The H interstitial (H$_\text{i}$) in h-boron nitride (N↑ − N↓ equivalent to 1 μB at q = 0 and 0 μB at q = -1) was studied in HISS (remark: one charge is never the lowest (negative U); the carrier moves to other atoms on the way, and a lower barrier may exist; such barriers missed their lab check, and real ones can be far lower), where its Marcus capture barrier (hole capture at charge -1) equals 0.59 eV. Within r2SCAN, Al on C's site in 4H-SiC in P63mc (on the hexagonal site of C, net spin 2 μB at charge +1 and 1 μB at charge 0) (remark: the same atoms are lower as another defect; the spin is unsure; such barriers missed their lab check, and real ones can be far lower) is found to have a Marcus capture barrier (electron capture at charge +1) of 1.14 eV and a Marcus capture barrier (hole capture at charge 0) of 0.31 eV. The vacancy–As complex (VGe–AsGe) in diamond-cubic germanium (N↑ − N↓ equivalent to 1 μB at q = 0 and 0 μB at q = -1) was studied in HSE06 (remark: the spin is unsure; depends on the cell's size; such barriers missed their lab check, and real ones can be far lower), where its Marcus capture barrier (hole capture at charge -1) equals 0.01 eV. Within r2SCAN, the S vacancy (VS) in 2H-tungsten disulfide (N↑ − N↓ equivalent to 0 μB at q = 0 and 1 μB at q = -1) (remark: such barriers missed their lab check, and real ones can be far lower) is found to have a Marcus capture barrier (electron capture at charge 0) of 0.03 eV and a Marcus capture barrier (hole capture at charge -1) of 1.69 eV. The H–vacancy complex (H$_\text{i}$–V$_\text{Hf}$) in monoclinic hafnium oxide (spin state with total moment 0 μB for defect charge -1 and 1 μB for defect charge -2, metastable form of the defect at charge -2) was studied in HISS (remark: a lower electronic state was found; one charge is never the lowest (negative U); one vibration describes it poorly; the host also self-traps holes; from an extrapolated curve; such barriers missed their lab check, and real ones can be far lower), where its Marcus capture barrier (hole capture at charge -2) equals 0.18 eV. Within DD-r²SCAN, the Se–S complex (SeSi–SSi) in diamond cubic silicon in Fd$\bar{3}$m (N↑ − N↓ equivalent to 0 μB at q = +2 and 1 μB at q = +1) (remark: such barriers missed their lab check, and real ones can be far lower) is found to have a Marcus capture barrier (electron capture at charge +2) of 1.80 eV. Within r2SCAN, Li on Ga's site next to interstitial H in beta-Ga2O3 in C2/m (on the Ga site with 4 O neighbours at a mean 1.84 Å, net spin 1 μB at charge 0 and 0 μB at charge -1) (remark: from an extrapolated curve; such barriers missed their lab check, and real ones can be far lower) is found to have a Marcus capture barrier (electron capture at charge 0) of 0.68 eV. Within HSE06, the vacancy–Si complex (VGa–SiAs) in ZB gallium arsenide (N↑ − N↓ equivalent to 0 μB at q = 0 and 1 μB at q = -1) (remark: it has rearranged away from the named sites; the same atoms are lower as another defect; one charge is never the lowest (negative U); one vibration describes it poorly; from an extrapolated curve; such barriers missed their lab check, and real ones can be far lower) is found to have a Marcus capture barrier (electron capture at charge 0) of 0.00 eV and a Marcus capture barrier (hole capture at charge -1) of 0.00 eV.